DFT results

nitrogen-on-oxygen substitutional defect in InGaZnO4 (amorphous, low density, 5.24 g/cm³), Fermi level at the conduction band edge, reference states ½N2 and ½O2, oxygen site with original nearest neighbors Ga (1.82 Å) and In (2.15, 2.19 Å); DD-PBE0 (remark: a learned potential made the glass; not checked against measurements, and a related check on crystals missed; a single hole may be bound too weakly; one site in one model); formation energy (charge 0): 4.82 eV
CH3N(CH2)CH3 adsorbed on the Ru(0001) surface; r2SCAN+rVV10//rev-vdW-DF2 (remark: the same calculation in rev-vdW-DF2 missed its lab check); formation energy (against CH4(g), NH3(g) and H2(g)): 1.66 eV
interstitial O2 molecule in amorphous In-Ga-Zn oxide (In:Ga:Zn = 2:1:2), located by a void, where at net charge 0 it sits as triplet molecular O2, one O free of metal bonds and the other forming a 2.32 Å Zn–O bond, electron chemical potential at the CBM, gaseous O2 as reference state; r2SCAN meta-GGA (remark: a learned potential made the glass; not checked against measurements, and a related check on crystals missed; without dispersion; one site in one model); formation energy (charge 0): 0.90 eV; formation energy (charge -2): 0.04 eV
CH2 adsorbed on the Ni(111) surface; optB88-vdW//rev-vdW-DF2 (remark: the same calculation in rev-vdW-DF2 missed its lab check); formation energy (against CH4(g) and H2(g)): 0.90 eV
SiHN(C(CH3)(NCH3))(CH3) adsorbed on Si-terminated IrSi(011) (axes b < a < c); r2SCAN+rVV10//rev-vdW-DF2 (remark: the same calculation in rev-vdW-DF2 missed its lab check); formation energy (against CH4(g), NH3(g), SiH4(g) and H2(g)): 1.26 eV
SiH–TiSi2(131) adsorption system (Strukturbericht C54 substrate, Si/Ti termination, Miller indices in the a < b < c setting); rev-vdW-DF2 (remark: this method missed its lab check); formation energy (against SiH4(g) and H2(g)): -1.02 eV
near-interfacial H_i defect in an a-Al2O3/a-InGaZn4O7 stack, d = 3.9 Å from interface 2 into a-InGaZn4O7, bonding: 1 O (q = +1), 1 In + 1 Zn (q = -1), EF = VBM of a-InGaZn4O7, reference: molecular H2; HISS (remark: one site in one model; its depth differs with its charge; not checked against measurements); formation energy (charge -1): 3.89 eV
an O vacancy near the interface of amorphous Al2O3 on amorphous In3GaZn2O8, 2.6 Å into the amorphous In3GaZn2O8 from interface 1, at a site bonded to 3 In + 1 Zn, Fermi level at the VBM of amorphous In3GaZn2O8, against O2 molecules; HSE06 hybrid DFT (remark: one site in one model; not checked against measurements); formation energy (charge 0): 3.27 eV
interstitial O near the interface of amorphous SiO2 on amorphous InGaZnO4, 0.4 Å into the amorphous InGaZnO4 from interface 2, bonded to 1 O + 1 Si at charge +1, bonded to 1 Si + 1 Zn at charge -2, Fermi level at the VBM of amorphous InGaZnO4, against O2 molecules; HSE06 hybrid DFT (remark: one site in one model; not checked against measurements); formation energy (charge +1): 0.44 eV
CH3C(O)CHC(CH2)O* on Al/Co-terminated CoAl(110); RPBE//rev-vdW-DF2 (remark: the same calculation in rev-vdW-DF2 missed its lab check); formation energy (against CH4(g), H2O(g) and H2(g)): 6.43 eV
N on O's site in amorphous In-Ga-Zn oxide (In:Ga:Zn = 1:1:2), at an O site originally bonded to In at 2.04 Å, Zn at 2.07 Å, Zn at 2.10 Å, In at 2.17 Å, Fermi level at the conduction band minimum, against ½N2 and ½O2; HISS (remark: a learned potential made the glass; not checked against measurements, and a related check on crystals missed; one site in one model); formation energy (charge +1): 5.99 eV; formation energy (charge -1): 3.32 eV
Ni(cyclo[C(CHCH3)CHCHCHCH]) adsorbed on Al/Ni-terminated NiAl(110) precovered with 2.1 I per nm², lateral cell area: 0.94 nm²; rev-vdW-DF2 (remark: this method missed its lab check on clean surfaces); formation energy (against Ni(s), CH4(g) and H2(g)): 6.77 eV; change in adsorption energy from the clean surface (positive if weaker): -0.09 eV
an N vacancy near the interface of Si3N4 on the polar faces of Al0.25Ga0.75N, 1.2 Å into the amorphous Si3N4 from interface 1, the metal face, (0001), of Al0.25Ga0.75N against Si3N4, at a site bonded to 1 Ga + 2 Si, Fermi level at the VBM of Al0.25Ga0.75N, against N2 molecules; r2SCAN meta-GGA (remark: one site in one model; not checked against measurements); formation energy (charge +3): 1.00 eV; formation energy (charge +2): 1.68 eV; formation energy (charge +1): 1.84 eV; formation energy (charge 0): 4.17 eV; formation energy (charge -1): 6.73 eV
C vacancy near the interface of SiO2 on 4H-SiC(11-20), 3.8 Å into the 4H-SiC from interface 2, at a site bonded to 4 Si, Fermi level at the VBM of 4H-SiC, against graphite; r2SCAN meta-GGA (remark: one site in one model; a nearby site is lower; a lower state of another sort isn't counted; not checked against measurements); formation energy (charge +1): 3.46 eV
SiF2CH3 on Si-terminated Mo3Si(110); optB88-vdW//rev-vdW-DF2 (remark: the same calculation in rev-vdW-DF2 missed its lab check); formation energy (against CH4(g), SiH4(g), HF(g) and H2(g)): -3.18 eV
F_O defect in a-In-Ga-O (In/Ga = 3/1), O site with In nearest neighbors at 2.13, 2.21, 2.31 and 2.64 Å before doping, EC − EF = 0, energies referred to ½F2 and ½O2; HISS (remark: a learned potential made the glass; not checked against measurements; one site in one model); formation energy (charge +1): -1.62 eV